Calculated properties

Q: What does r2SCAN-D4//ωB97X-D3(BJ) give for the gas-phase dissociative electron attachment e⁻ + InMe2(CH2tBu) → InMe(CH2tBu) + CH3⁻ (remark: not checked against measurements)?
A: The thermochemical threshold energy at 0 K is 2.55 eV.

Q: What does PBEsol on r2SCAN+rVV10 geometries give for a free-standing (11-20) film of 16 cation layers cut from wurtzite (P63mc) AlN (bare) (remark: not checked against measurements)?
A: The surface energy (mean of both faces) is 2.4 J/m², the energy relative to the bulk wurtzite (P63mc) phase is 254.4 meV per cation and the magnitude of the difference between its faces' vacuum levels is 0.00 eV.

Q: What does HSE06 ΔSCF on r2SCAN+rVV10 geometries give for a surface Zr atom (bonded to 3 O and 4 F; 2.3 Å below the surface's top heavy atom; one of 3 alike) of fluorinated (-111) face of monoclinic-phase ZrO2 carrying 18.0 fluorine atoms per square nanometer (remark: its lab check passed, but had no case like this; the surface is metastable, as it has a lower form; less sure for a transition metal in a compound)?
A: The core-level Zr 3d5/2 binding-energy shift (relative to the substrate's own line) is 0.92 eV.

Q: What does DD-r2SCAN give for a complex of a C dopant on an O site and the O vacancy in α-aluminum oxide (lowest-energy configuration for each charge state) (remark: not checked against measurements)?
A: The relaxation volume (charge +1, Fermi level at the valence band top) is 7.7 Å³ and the relaxation volume (charge +1, Fermi level at the conduction band bottom) is 15.7 Å³.

Task: estimate the CCSD(T)//PBE0-D3(BJ) result for the gas-phase reaction InMe2(OtBu) → InMe2(OH) + Me2C=CH2 (remark: not checked against measurements).
Answer: activation enthalpy at 298 K (one step) 252.1 kJ/mol

Q: What does DD-r2SCAN give for a complex of a substitutional N impurity and a H interstitial defect in silicon (lowest-energy configuration for each charge state)?
A: The lowest principal value of the elastic dipole (positive if it expands the crystal) (charge 0) is -16.5 eV, the middle principal value of the elastic dipole (positive if it expands the crystal) (charge 0) is -16.5 eV and the highest principal value of the elastic dipole (positive if it expands the crystal) (charge 0) is 7.8 eV.

Q: What does DFT (LDA) give for GaN (wurtzite), Ca content 16.7% and Ge content 16.7% of cation sites (zero external stress, random alloy modelled by one Ga32Ca8Ge8N48 SQS) (remark: not checked against measurements)?
A: The electromechanical coupling kt² is 2.8 %.

Task: estimate the r2SCAN+rVV10 result for Ca/Ti co-doped rocksalt GaN with 4.17% Ca and 4.17% Ti on the cation sites (zero external stress, random alloy modelled by one Ga44Ca2Ti2N48 SQS).
Answer: effective coordination number of N 5.9 and mean bond length of N 2.113 Å